{"compound": "Ba2YMoO6", "space_group": "Fm-3m", "system": "Sn substituting for Mo, 1 in 4", "method": "vdW-DF2", "remark": "doubtful: it includes the strain energy of another functional's geometry", "substitution energy [eV]": 1.43}
{"compound": "CsK2Au2 intermetallic", "space_group": "Cmc21", "system": "(100) surface, 5.1 Å film", "method": "DFT-PBEsol", "theoretical band-gap energy [eV]": 0.00}
{"compound": "MgPt6Sn intermetallic", "space_group": "P4/mmm", "system": "neutral missing Mg atom (V_Mg), 32-atom cell", "method": "DFT-PBEsol", "D(E) averaged from about 0.4 eV below to about 0.4 eV above EF [states/eV per atom]": 0.672}
{"compound": "V2Al3 intermetallic", "space_group": "P4/m", "system": "Ge substitutional on Al (Ge_Al) (next to 6 Al and 6 V), 1 in 18", "method": "DFT-PBEsol", "D(E) averaged from about 0.4 eV below to about 0.4 eV above EF [states/eV per atom]": 0.727}
{"compound": "V3CrMn intermetallic", "space_group": "Cmcm", "method": "DFT (LDA)", "remark": "doubtful: it includes the strain energy of another functional's geometry", "heat of formation [eV/atom]": -0.18}
{"compound": "thorium aluminum carbide Th2Al2C3", "space_group": "Pnnm", "system": "(010) surface, 5.8 Å film", "method": "optPBE-vdW", "remark": "doubtful: it includes the strain energy of another functional's geometry", "surface energy [J m-2]": 1.99}
{"compound": "TaRu3Al2 intermetallic", "space_group": "P4/mmm", "system": "Hf substitutional on Ta (Hf_Ta), 1 in 4", "method": "DFT (LDA)", "D(E) averaged from about 0.4 eV below to about 0.4 eV above EF [states/eV per atom]": 0.481}
{"compound": "Ca3Pd2 intermetallic", "space_group": "P4/mbm", "system": "(100) surface, 15.4 Å film", "method": "DFT-PBEsol", "surface energy [J m-2]": 0.85}
{"compound": "Ag2CdS4Si", "space_group": "Pmn21", "system": "W substitutional on Cd (W_Cd), 1 in 4", "method": "hybrid DFT (HSE06)", "unit-cell parameter a [Å]": 7.552, "lattice parameter b [Å]": 7.143, "unit-cell edge length c [Å]": 6.544, "doped-site bond distance d_avg, averaged over the 4 nearest neighbours [Å]": 2.375, "per-atom volume change ΔV/V0 [%]": -2.006}
{"compound": "barium lanthanum oxide Ba3La4O9", "space_group": "R3", "system": "S substitutional on O (S_O) (site 3 of 3), 1 in 18", "method": "SevenNet-0 (machine-learned potential)", "substitution energy [eV]": 1.94}
{"compound": "Sr4CuAg3Zn2 intermetallic", "space_group": "Cm", "method": "DFT (LDA)", "D(E) averaged from about 0.4 eV below to about 0.4 eV above EF [states/eV per atom]": 0.572, "mixing energy relative to Sr2Cu2Zn and Sr2Ag2Zn in the Immm structure [meV atom⁻¹]": 5.642}
{"compound": "I", "space_group": "Cmcm", "system": "Te substituting for I (site 2 of 2), 1 in 32", "method": "MN15", "remark": "doubtful", "theoretical width of the largest electronic gap close to EF [eV]": 2.522, "theoretical HOMO-LUMO energy gap ΔEHL [eV]": 2.522, "lab value": "undoped I (Cmce): band gap 1.35 eV (electrical and photoconductivity measurements)"}
{"compound": "lead telluride PbTe2", "space_group": "Pnnm", "method": "TASK", "theoretical minimum direct band gap [eV]": 1.032}
{"compound": "beryllium zinc telluride BeZnTe2", "space_group": "Pna21", "system": "(010) surface, 16.5 Å film", "method": "DFT (r2SCAN)", "E_vac − E_VBM [eV]": 5.45}
{"compound": "Ag8GaInSb4Sn2", "space_group": "Fmm2", "method": "DFT (LDA)", "remark": "doubtful: it includes the strain energy of another functional's geometry", "mixing energy relative to Ag4InSnSb2 and Ag4GaSnSb2 in the Pmm2 structure [meV atom⁻¹]": 0.147}
{"compound": "Al4As4GaSb", "space_group": "I-4m2", "system": "(100) surface, 6.1 Å film", "method": "hybrid DFT (HSE06)", "theoretical band-gap energy [eV]": 0.49}
{"compound": "Sc3Rh2In3 intermetallic", "space_group": "P-62m", "system": "Ag substitutional on Rh (Ag_Rh), 1 in 6", "method": "PET-OMat-S (machine-learned potential)", "substitution energy [eV]": 0.87}
{"compound": "Hf2SSe5Ti", "space_group": "P1", "method": "HSE06+D3", "unit-cell parameter a [Å]": 3.654, "lattice parameter b [Å]": 7.221, "unit-cell edge length c [Å]": 8.893, "crystallographic density Dx [g/cm^3]": 6.390, "average nearest-neighbor distance ⟨dNN⟩ [Å]": 2.559, "mean Ti–neighbor distance (6 nearest neighbors) [Å]": 2.565}
{"compound": "iron cobalt silicide Fe5Co6Si", "space_group": "Immm", "system": "neutral missing Fe atom (V_Fe) (site 2 of 3), 24-atom cell", "method": "hybrid DFT (HSE06)", "D(E) averaged from about 0.4 eV below to about 0.4 eV above EF [states/eV per atom]": 0.234, "spin polarization P close to the Fermi level [%]": -3.78, "total magnetization of the cell [μ_B]": 45.99, "maximum local spin moment [μ_B]": 3.247}
{"compound": "NiCu4Al2 intermetallic", "space_group": "R3m", "system": "(11-20) surface, 5.3 Å film", "method": "r2SCAN+rVV10", "D(E) averaged from about 0.2 eV below to about 0.2 eV above EF [states/eV per atom]": 0.476}
{"compound": "La2YLuO6", "space_group": "P21/c", "method": "SevenNet-0 (machine-learned potential)", "heat of formation [eV/atom]": -3.55}
{"compound": "TiCo8 intermetallic", "space_group": "I4/mmm", "method": "DFT-PBEsol", "V/N [Å³ per atom]": 10.8}
{"compound": "half-Heusler HfRhAs", "space_group": "F-43m", "system": "Y substituting for Hf, 1 in 8", "method": "hybrid DFT (HSE06)", "theoretical width of the largest electronic gap close to EF [eV]": 0.951, "theoretical HOMO-LUMO energy gap ΔEHL [eV]": 0.000}
{"compound": "barium titanium hydride BaTiH4", "space_group": "R-3m", "system": "neutral missing Ba atom (V_Ba), 42-atom cell, from the pure elements", "method": "r2SCAN+SOC", "remark": "doubtful: the cells may differ in a second way, such as a distortion that only some of them made, so their differences needn't come from the stated change", "defect formation energy [eV]": -3.20}